[MACE-MPA-0 (machine-learned potential)] Fe2Co3Ge (P-3m1), -1% uniaxial strain along [0001]: strain energy = 1.250 meV per atom, uniaxial normal stress (compression negative) = -3.454 GPa
[DFT-PBEsol] PdCuAl2 (Fm-3m): elastic modulus C44 = 95.42 GPa, VRH Poisson's ratio = 0.358
[PET-OMat-S (machine-learned potential)] Ti3InN (Pm-3m), -1% biaxial strain in the (001) plane: lowest optical phonon frequency at Γ (imaginary shown as negative) = 160.9 cm-1
[DFT (LDA)] TaAuZn4 (P6/mmm): average volume per atom = 14 Å3/atom